Calculated properties

Crystal & Symmetry & Method & Remark & Result \\
\hline
Sr2ZrPt7Ge3 & I-4m2 & Ziman's formula (on r2SCAN's electron-phonon coupling, with PBEsol's spin-orbit correction) & - & phonon-limited TCR at 300 K 0.351 % per K \\
anti-bixbyite magnesium nitride & - & the Bethe-Salpeter equation for an X-ray absorption spectrum (on r2SCAN's bands) & at one of N's 2 sites & Bethe–Salpeter N 1s photoabsorption cross section at the lowest-energy peak 2.59 Mb \\
AuAlSiO4 & R3c & r²SCAN & - & modulus of rigidity (G) 25 GPa; Young's modulus E 67 GPa \\
FePd5 & Cmmm & r²SCAN & - & mass density 11.16 g/cm^3; energy above the lowest-energy combination of other phases -4 meV/atom; atomization energy per atom 4.33 eV/atom; DOS at E$_{F}$ 0.69 per eV per atom \\
Ag2HgSiTe3S & Cm & r2SCAN+rVV10 & - & atomic volume 28.5 Å³/atom \\
PTeSe$_{3}$ & P2$_{1}$/m, #11 & r2SCAN+rVV10 & - & modulus of rigidity (G) 12 GPa; Young's modulus E 30 GPa \\
Sc2W3O12 & Pbcn & r²SCAN & - & modulus of rigidity (G) 25 GPa; Young's modulus E 61 GPa \\
Ta$_{4}$Al$_{3}$ & P6/mmm, #191 & r²SCAN & - & modulus of rigidity (G) 98 GPa; Young's modulus E 249 GPa \\